Calculated properties

| compound | space group | case | functional | remark | result |
|---|---|---|---|---|---|
| alpha-Y₂Si₂O₇ | P1̄, No. 2 | neutral O monovacancy (V_O) (site 2 of 14), 44-atom supercell, referenced to the pure elements | DFT-LDA | doubtful: it includes the strain energy of another functional's geometry | formation energy E_f 6.08 eV |
| YSeF | Pnma, No. 62 | - | DD-RSH-CAM | - | calculated widest band gap in the vicinity of the Fermi level 3.942 eV; calculated highest occupied to lowest unoccupied eigenvalue gap 3.942 eV |
| TiMn₂Al | P4/mmm, No. 123 | neutral Ti monovacancy (V_Ti), 32-atom supercell, referenced to the pure elements | r²SCAN+rVV10 | doubtful: it includes the strain energy of another functional's geometry | formation energy E_f 2.87 eV |
| HfPtSe₂Te₂ | Cm, No. 8 | freestanding sheet, layer number N = 1 | r²SCAN+D3(BJ)-ATM | - | formation enthalpy -0.74 eV/atom |
| In2Ga3As2Sb3 | Imm2 | - | HSE06 hybrid DFT | - | CBM effective mass 0.02 m_0 |
| V₃Mo₃Sn₂ | R32, No. 155 | neutral Mo monovacancy (v_Mo), simulation box of 32 atoms | GGA-PBEsol | - | density of states within about 0.4 eV of the Fermi energy 0.748 states/eV per atom |
| Ca3Pt2In3 | P-62m | (10-10) surface, 19.1 Å film | HSE06 hybrid DFT | - | calculated electronic band gap 0.00 eV |
| Ir₂Rh(101) surface | I4/mmm, No. 139 | film thickness 10.5 Å | r2SCAN meta-GGA | - | mean nearest-neighbour distance 2.628 angstrom; vertical distance between the film's topmost and bottommost nuclei 9.381 angstrom; shortest nearest-neighbor distance 2.588 angstrom |